Simulation summary

formula, system, functional, remark, "relaxation volume of the defect with charge +1, electron chemical potential at the VBM [Å³]", "charge-state +1 relaxation volume, Fermi level pinned to the conduction band edge [Å³]"
α-Al2O3, "Zr_Al-Ca_Al associate, in its lowest form at each charge", DD-r2SCAN, not checked against measurements, 23.1, 31.2